First-principles data

According to r2SCAN, B2 CoSi has an a of 2.763 Å. According to r2SCAN, a sheet of LuScS2Br2 (remark: doubtful) has a valence band maximum below the vacuum level of 7.07 eV. At the PBEsol level, a substitutional Hf impurity at the Zr site (site 1 of 4) in orthorhombic ordered Zr₀.₆₂₅Ti₀.₃₇₅N (Cmm2, no. 35) (1 in 10) shows a substitution energy E_sub of -0.05 eV. At the r2SCAN level, trigonal Ti₈Ga₄CN₃ (P3̄m1, no. 164) shows an average DOS within approximately ±0.4 eV of the Fermi level of 0.406 states/eV per atom. At the PBEsol level, the tetragonal Co₅Ga₄Ge(101) surface (P4/mmm, no. 123) (11.1 Å film) shows an average DOS within approximately ±0.2 eV of the Fermi level of 0.668 states/eV per atom, a spin polarization ratio near the Fermi energy of -5.18 % and a largest local magnetic moment (spin contribution) of 1.264 Bohr magnetons. According to LDA, a substitutional Sn impurity at the Ga site (site 2 of 3) in monoclinic In₄Ga₃AlSb₈ (Cm, no. 8) (1 in 6) (remark: doubtful: it includes the strain energy of another functional's geometry) has a substitution energy E_sub of 0.61 eV. At the r²SCAN+D3(BJ)-ATM level, a substitutional Tl impurity at the Cd site (site 3 of 4) in trigonal MgCd₄ZnTe₆ (P3m1, no. 156) (1 in 12) (remark: doubtful) shows a total spin moment m_s of the cell of 0.333 Bohr magnetons and a largest local magnetic moment (spin contribution) of 0.059 Bohr magnetons. According to rVV10, a sheet of monoclinic ordered MoSe₀.₅Te₁.₅ (P2/m, no. 10) (1 layer) has an E_form of -0.17 eV per atom. According to rVV10, a sheet of triclinic NiCO₅ (P1, no. 1) (2 layers) (remark: doubtful: the run may have ended in a false, metastable or unconverged electronic or spin state) has an electron affinity (EA) of 6.27 eV. According to PBEsol, the (100) surface of RbNa2Bi (Pmmn) (10.9 Å film) has a surface energy σ of 0.32 J/m^2. According to HSE06, the cubic MnRhCoZn(110) surface (F4̄3m, no. 216) (4.1 Å film) has a net magnetization of 1.67 μ_B/atom. According to r²SCAN+D3(BJ), triclinic ordered SnS₀.₅Se₁.₅ (P1̄, no. 2) (remark: doubtful) has a hole eff. mass (directional harmonic avg.) of 1.150 m0. According to MS-PBEl, Sn substituting for Pt in PtTe (R-3m) (1 in 14) (remark: doubtful: it includes the strain energy of another functional's geometry) has a substitution energy E_sub of 0.90 eV. At the HSE12 level, the monoclinic ordered CuTe₀.₅Se₁.₅(010) surface (Cc, no. 9) (11.4 Å film) shows an electron affinity (EA) of 4.31 eV. At the r2SCAN level, the double perovskite Ca₂FeOsO₆(010) surface (5.5 Å film) (remark: doubtful: the run may have ended in a false, metastable or unconverged electronic or spin state) shows a valence band maximum below the vacuum level of 4.61 eV. At the HSE06 level, a substitutional Mg impurity at the Pb site in B1 PbS (12.5% Mg) shows an a of 5.888 Å, a mean dopant-site bond length (CN = 6) of 2.794 Å and a change in average atomic volume of -3.984 %. At the r2SCAN level, tetragonal Fe₄Pt₅Ni₄ (I4/m, no. 87) shows an average DOS within approximately ±0.4 eV of the Fermi level of 0.657 states/eV per atom, a spin polarization ratio near the Fermi energy of -57.22 % and a largest local magnetic moment (spin contribution) of 3.343 Bohr magnetons. At the r2SCAN level, the tetragonal MgBeZn₂O₄(100) surface (I4̄2m, no. 121) (4.4 Å film) shows an average distance from each atom to its closest neighbor of 1.746 Å, a film thickness t from the outermost nuclear positions of 3.740 Å and a shortest interatomic distance of 1.596 Å. At the PET-OMat-S (machine-learned potential) level, neutral interstitial Li in orthorhombic RbHg₂F₅ (Immm, no. 71) (32-atom cell, from the pure elements) shows an energy of formation of -3.46 eV. According to rev-vdW-DF2, a substitutional Pb impurity at the Al site in tetragonal HfTi₂Al₄ (I4/mmm, no. 139) (1 in 16) has a substitution energy E_sub of 1.36 eV. According to HSE06, the (110) surface of Mg2ScPd (F-43m) (9.4 Å film) has an E_vac − E_F of 3.47 eV. According to PBEsol, hexagonal NaGaSi (P6₃/mmc, no. 194) has a lowest optical phonon frequency at Γ (imaginary shown as negative) of 50.04 cm⁻¹. According to r2SCAN, the tetragonal V₂In(100) surface (I4/mmm, no. 139) (6.3 Å film) has an E_vac − E_F of 3.60 eV. At the r2SCAN level, the tetragonal AgCd₂AlSe₄(100) surface (I4̄2m, no. 121) (9.0 Å film) shows a calculated energy band gap of 1.44 eV. According to r2SCAN, orthorhombic VCr₃Fe₁₀ (Amm2, no. 38) (remark: doubtful) has an average volume per atom of 11.9 Å^3/atom. According to PBEsol, the tetragonal AgAlO₂(110) surface (I4̄2d, no. 122) (5.2 Å film) has an electron affinity (EA) of 4.54 eV. According to HSE06, a substitutional Au impurity at the Pd site (12-fold site) in tetragonal HfPd₅Al (P4/mmm, no. 123) (1 in 20) has a substitution energy E_sub of 0.59 eV. According to HSE12, YbOs2 (P63/mmc) has an average DOS within approximately ±0.4 eV of the Fermi level of 0.745 states/eV per atom. At the PBEsol level, trigonal RbCoBiCl₆ (P312, no. 149) (remark: doubtful: two programs disagree under PBEsol) shows a lowest optical phonon frequency at Γ (imaginary shown as negative) of -193.7 cm⁻¹. According to HSEsol, the cubic CuAuSn(110) surface (F4̄3m, no. 216) (6.4 Å film) has a calculated energy band gap of 0.00 eV. At the PBEsol level, a substitutional Ti impurity at the Zr site (8-fold site) in hexagonal Zr₅Pb₃Te (P6₃/mcm, no. 193) (1 in 20) shows a substitution energy E_sub of 0.67 eV. According to r2SCAN, the CaGeO₃ perovskite(100) surface (Pnma, no. 62) (10.6 Å film) has a valence band maximum below the vacuum level of 6.59 eV.